Compound & Symmetry & System & Method & Result \\
\hline
MoVS2Se2 & P3m1 & - & PBE+D3(BJ) & density of states within about 0.2 eV of the Fermi level 0.295 states/eV per atom; spin polarisation near the Fermi level -36.98 %; largest spin moment on one atom 0.729 μB \\
ordered Sn0.5Si2.5C & Cm, #8 & +1.5% (001) biaxial strain & DFT (r2SCAN) & longest distance from Si to its first shell of neighbours 2.395 Å; strain normal to the (001) plane -0.951 % \\